{"compound": "BaTe2", "space_group": "Pnma", "system": "(001) surface, ending in Ba over Te, from the bulk band edges", "method": "r²SCAN+rVV10", "electron affinity [eV]": 3.32}
{"compound": "rhombohedral Ba7Zr(BO3)6", "space_group": "R-3, #148", "system": "(10-11) surface, BO termination above O, from the bulk band edges", "method": "DFT-HSE06", "electron affinity [eV]": 0.94}
{"compound": "triclinic RbSbBrF3", "space_group": "P-1, #2", "system": "(010) surface, F termination above Sb, from the bulk band edges", "method": "DFT-r2SCAN", "electron affinity [eV]": 1.99}
{"compound": "orthorhombic C3H9F6N3O2V2", "space_group": "P2221, #17", "system": "(110) surface, HF termination above HF and H2F, from the bulk band edges", "method": "r²SCAN+U+rVV10", "electron affinity [eV]": 3.59}
{"compound": "tetragonal InGaN2", "space_group": "I-42d, #122", "system": "(001) surface, half a layer of N termination above InGa, from the bulk band edges", "method": "DFT-r2SCAN", "electron affinity [eV]": 5.33}
{"compound": "Bi2Te2O7", "space_group": "C2/m", "system": "(11-1) surface, ending in BiO2 over Te, from the bulk band edges", "method": "DFT-HSE06", "electron affinity [eV]": 2.25}
{"compound": "YSc3O6", "space_group": "P21/m", "system": "(30-1) surface, ending in 2 O over O, from the bulk band edges", "method": "DFT-HSE06", "electron affinity [eV]": 3.12}
{"compound": "cubic GaAl3As4", "space_group": "P-43m, #215", "system": "(100) surface, Al (out of GaAl) termination above 2 As, from the bulk band edges", "method": "DFT-HSE06", "electron affinity [eV]": 3.72}
{"compound": "C18H10Cl8CuF4N2S2", "space_group": "P-1", "system": "(001) surface, ending in Cl (out of CCl) over H, H (out of CH), CuC (out of CuC2), C (out of CH), N and C, from the bulk band edges", "method": "r²SCAN+rVV10", "electron affinity [eV]": 4.81}
{"compound": "orthorhombic Bi3AlO6", "space_group": "Cmc21, #36", "system": "(010) surface, 2 O termination above O, from the bulk band edges", "method": "DFT-HSE06", "electron affinity [eV]": 3.07}
{"compound": "monoclinic Cs3(HSeO4)(SeO4)", "space_group": "P21/m, #11", "system": "(001) surface, O termination above Cs, from the bulk band edges", "method": "DFT-HSE06", "electron affinity [eV]": 1.31}
{"compound": "wolframite-type InVO4", "system": "(001) surface, O termination above O, from the bulk band edges", "method": "DFT-r2SCAN", "electron affinity [eV]": 6.52}